{"compound": "C8H9NOS", "space_group": "No. 2", "system": "external pressure of 4.5 GPa", "method": "rVV10", "reciprocal of the direction-averaged inverse hole effective mass [m0]": 1.866}
{"compound": "RbCrSe2O8", "space_group": "P-3", "method": "PBEsol", "remark": "doubtful", "reciprocal of the direction-averaged inverse hole effective mass [m0]": 9.033}
{"compound": "Si2H2Cl4", "space_group": "No. 14", "system": "lattice parameters set to Ge2H2Cl4 values", "method": "LDA", "remark": "doubtful", "reciprocal of the direction-averaged inverse hole effective mass [m0]": 3.362}
{"compound": "LaHfNbO6", "space_group": "No. 149", "method": "HSE06", "remark": "doubtful", "reciprocal of the direction-averaged inverse hole effective mass [m0]": 1.865}
{"compound": "SrCdCr2O8", "space_group": "No. 119", "method": "SCAN+rVV10", "remark": "doubtful", "reciprocal of the direction-averaged inverse hole effective mass [m0]": 5.485}
{"compound": "PbCdZnSe3", "space_group": "No. 156", "method": "r2SCAN", "reciprocal of the direction-averaged inverse hole effective mass [m0]": 0.640}
{"compound": "Cs2NaNF6", "space_group": "No. 225", "method": "SCAN+rVV10", "remark": "doubtful", "reciprocal of the direction-averaged inverse hole effective mass [m0]": 7.260}
{"compound": "C26H10F2N4S2", "space_group": "No. 2", "system": "external pressure of 3 GPa", "method": "LAK", "reciprocal of the direction-averaged inverse hole effective mass [m0]": 1.329}
{"compound": "gallium orthotantalate", "space_group": "No. 44", "method": "r2SCAN", "reciprocal of the direction-averaged inverse hole effective mass [m0]": 2.477, "ΔE vs. Cmmm order [meV/atom]": 33.36}
{"compound": "LiSnNO", "space_group": "No. 59", "system": "lattice parameters set to LiTiNO values", "method": "r2SCAN", "remark": "doubtful", "reciprocal of the direction-averaged inverse hole effective mass [m0]": 1.040}
{"compound": "thortveitite-type magnesium diarsenate", "system": "+1% axial strain in the [010] direction", "method": "r2SCAN", "reciprocal of the direction-averaged inverse hole effective mass [m0]": 1.411, "median energy of optical transitions [eV]": 11.17, "total energy per atom referenced to zero strain [meV/atom]": 0.355, "stress along the uniaxial loading direction (positive for tension) [GPa]": 1.147}
{"compound": "InB2N3", "space_group": "No. 176", "system": "external pressure of 2 GPa", "method": "optB88-vdW", "reciprocal of the direction-averaged inverse hole effective mass [m0]": 1.612}
{"compound": "C9H6AuClN3PS3", "space_group": "No. 2", "method": "LDA", "remark": "doubtful: the result may owe much to the strain of another method's geometry", "reciprocal of the direction-averaged inverse hole effective mass [m0]": 3.744}
{"compound": "LiAgPb2S3", "space_group": "No. 8", "system": "lattice parameters set to NaLiPb2S3 values", "method": "rVV10", "reciprocal of the direction-averaged inverse hole effective mass [m0]": 0.924}
{"compound": "K2CdSnCl6", "space_group": "No. 146", "method": "PBEsol", "reciprocal of the direction-averaged inverse hole effective mass [m0]": 0.839, "G_Hill [GPa]": 8.00, "Young's modulus (Voigt–Reuss–Hill average) [GPa]": 21.95, "elastic modulus C11 [GPa]": 44.85, "elastic modulus C12 [GPa]": 28.72}
{"compound": "C7H5Cl2NO2", "space_group": "P-1", "system": "on the lattice of C7H5Br2NO2", "method": "LDA", "reciprocal of the direction-averaged inverse hole effective mass [m0]": 3.644}
{"compound": "CuGaSi2O6", "space_group": "No. 146", "system": "external pressure of 10 GPa", "method": "r2SCAN", "remark": "doubtful", "reciprocal of the direction-averaged inverse hole effective mass [m0]": 4.457}
{"compound": "AlB2P2Sb", "space_group": "No. 156", "method": "PBEsol", "remark": "doubtful: the gap is so narrow that the bands may be inverted", "reciprocal of the direction-averaged inverse hole effective mass [m0]": 0.286}
{"compound": "Al2TaNbO8", "space_group": "Cm", "system": "-3% biaxial strain in the (100) plane, other dimensions held", "method": "PBEsol", "reciprocal of the direction-averaged inverse hole effective mass [m0]": 2.701, "total energy per atom referenced to zero strain [meV/atom]": 33.82, "mean biaxial stress (tension positive) [GPa]": -15.89}
{"compound": "C28H30O2S2", "space_group": "No. 2", "system": "external pressure of 4 GPa", "method": "rVV10", "remark": "doubtful: the cell isn't fully relaxed", "reciprocal of the direction-averaged inverse hole effective mass [m0]": 1.542}
{"compound": "BaBi2Sc2Se7", "space_group": "No. 155", "method": "PBEsol", "reciprocal of the direction-averaged inverse hole effective mass [m0]": 2.682}
{"compound": "C12H14N2O2Se4", "space_group": "No. 14", "method": "rVV10", "reciprocal of the direction-averaged inverse hole effective mass [m0]": 2.885, "G_Hill [GPa]": 3.97, "Young's modulus (Voigt–Reuss–Hill average) [GPa]": 10.81, "Poisson's ratio (Hill)": 0.360}
{"compound": "KHg2Cl5", "space_group": "No. 71", "method": "PBEsol", "remark": "doubtful", "reciprocal of the direction-averaged inverse hole effective mass [m0]": 2.505}
{"compound": "SrGaTaO5", "space_group": "No. 15", "system": "+1.5% axial strain in the [010] direction", "method": "r2SCAN", "reciprocal of the direction-averaged inverse hole effective mass [m0]": 2.506, "total energy per atom referenced to zero strain [meV/atom]": 1.968, "stress along the uniaxial loading direction (positive for tension) [GPa]": 3.148}
{"compound": "Ga3Al2P2Sb3", "space_group": "No. 119", "method": "r2SCAN", "reciprocal of the direction-averaged inverse hole effective mass [m0]": 0.156, "G_Hill [GPa]": 39.87, "Young's modulus (Voigt–Reuss–Hill average) [GPa]": 99.47, "elastic modulus C11 [GPa]": 127.2, "elastic modulus C12 [GPa]": 23.31}
{"compound": "tin(II) oxide", "space_group": "No. 87", "system": "-1.2% (100) biaxial strain", "method": "r²SCAN+rVV10", "reciprocal of the direction-averaged inverse hole effective mass [m0]": 0.841, "total energy per atom referenced to zero strain [meV/atom]": 1.202, "mean biaxial stress (tension positive) [GPa]": -0.622}
{"compound": "C4H8N10O8", "space_group": "P-1", "method": "HSE06+D3(BJ)", "remark": "doubtful", "reciprocal of the direction-averaged inverse hole effective mass [m0]": 6.613}
{"compound": "C6H3F3", "space_group": "No. 15", "method": "r²SCAN+D3(BJ)", "remark": "doubtful", "reciprocal of the direction-averaged inverse hole effective mass [m0]": 6.914}
{"compound": "W2MoSe6", "space_group": "P-6m2", "system": "at 1.5 GPa", "method": "rev-vdW-DF2", "reciprocal of the direction-averaged inverse hole effective mass [m0]": 0.939}
{"compound": "Sc6YGaN8", "space_group": "No. 5", "method": "LDA", "remark": "doubtful: the gap is so narrow that the bands may be inverted", "reciprocal of the direction-averaged inverse hole effective mass [m0]": 0.345}
{"compound": "CH7Al3O", "space_group": "No. 2", "system": "lattice parameters set to CH7Ga3O values", "method": "LDA", "reciprocal of the direction-averaged inverse hole effective mass [m0]": 0.962}
{"compound": "C7H7ClO4", "space_group": "No. 2", "system": "external pressure of 0.5 GPa", "method": "HSE06+D3(BJ)", "remark": "doubtful", "reciprocal of the direction-averaged inverse hole effective mass [m0]": 4.309}